First-principles data

orthorhombic ordered Zr0.5Hf0.5Si (Pmmn) | DFT-PBEsol | formation energy: -0.59 eV/atom